Crystal  Case  Functional  Remark  Result
(101) surface of α-cristobalite SiO2 with a single-silanol density of 4.9 nm⁻²  C atom (in a molecule with no bond to the surface; bonded to 2 H and 2 C; one of 2 alike) of intact adsorbed trimethyl(pyrrolidino)silane, surface coverage 0.61 nm⁻²  HSE06 ΔSCF on r2SCAN+rVV10 geometries  its lab check passed, but had no case like this  core-level C 1s binding energy (from the vacuum level of the adsorbate-free surface, calibrated to one measured line) 290.40 eV
hydroxyl-terminated α-Al2O3(0001) at a bridging OH coverage of 15.3 nm⁻²  C atom (in C8H11O2Si; bonded to 2 C and Si) of the adsorbed product of the step O-H* + SiPh(OMe)3 → O-SiPh(OMe)2* + MeOH, surface coverage 0.73 nm⁻²  PBEsol ΔSCF on r2SCAN+rVV10 geometries  its lab check passed, but had no case like this; the product may have lower forms  core-level C 1s binding energy (from the vacuum level of the adsorbate-free surface, calibrated to one measured line) 288.94 eV
O-precovered Ru(0001) (0.25 ML, hcp sites, 2×2)  C atom (bonded to O, and to Ru of the surface) of intact adsorbed CO, surface coverage 0.99 nm⁻²  r2SCAN ΔSCF on r2SCAN+rVV10 geometries  -  core-level C 1s binding energy (from the Fermi level, calibrated to one measured line) 285.58 eV
HfO2(-111) (monoclinic, hydroxylated, 2.3 terminal OH nm⁻² + 2.3 bridging OH nm⁻²)  C atom (bonded to O and 2 C, and to O of the surface) of intact adsorbed hexafluoroacetylacetone (enol), surface coverage 0.76 nm⁻²  HSE06 ΔSCF on r2SCAN+rVV10 geometries  its lab check passed, but had no case like this; at best metastable, as a reacted form is lower; a bond of the surface opens  core-level C 1s binding energy (from the vacuum level of the adsorbate-free surface, calibrated to one measured line) 294.30 eV